Formula & Space group & Case & Method & Remark & Result \\
\hline
hexagonal TaNbCo4 & P-6m2, #187 & - & PBEsol & - & magnetic moment 0.17 μB per atom \\
triclinic C20H17N3O3 & P1, #1 & external pressure of 4 GPa & LDA & doubtful & hole mass (harmonic mean over directions) 5.258 m_e \\